DFT results

Al5Cu3Pt2 [P4/mmm] (+1.5% biaxial strain in the (001) plane, other dimensions held) was studied in LDA (remark: doubtful), where its D(E) averaged from about 0.2 eV below to about 0.2 eV above EF equals 0.327 states/eV per atom.
Within r²SCAN, Co3Si [P6_3/mmc] (spins alternating (0001) planes) is found to have a D(E) averaged from about 0.2 eV below to about 0.2 eV above EF of 0.911 states/eV per atom and a largest local spin magnetic moment μ_spin of 0.000 μ_B.
Si2NbTa2C5 [Imm2] was studied in GGA-PBE, where its D(E) averaged from about 0.2 eV below to about 0.2 eV above EF equals 0.202 states/eV per atom.
SnZrBa2S6 [P4/mmm] was studied in GGA-PBE, where its D(E) averaged from about 0.2 eV below to about 0.2 eV above EF equals 0.236 states/eV per atom.
AlInTi6C2 [P4/mmm] (+4.5% shear strain between [001] and [100]) was studied in GGA-PBE, where its D(E) averaged from about 0.2 eV below to about 0.2 eV above EF equals 0.644 states/eV per atom.
Within GGA-PBEsol, NbSiC2 [P3m1] is found to have a D(E) averaged from about 0.2 eV below to about 0.2 eV above EF of 0.242 states/eV per atom.
Within GGA-PBE, WSnS3Se [P3m1] is found to have a D(E) averaged from about 0.2 eV below to about 0.2 eV above EF of 0.236 states/eV per atom.
Within GGA-PBEsol, PbRh6Ge [P-6m2] (-1.2% biaxial strain in the (0001) plane) is found to have a D(E) averaged from about 0.2 eV below to about 0.2 eV above EF of 0.835 states/eV per atom.